DFT results

- YPd2Si2 in I4/mmm: r2SCAN+rVV10 net spin moment 0.00 μ_B/atom
- CoNiSi4 in P4/mmm, (101) surface, no spin: r²SCAN surface energy 1.48 J/m^2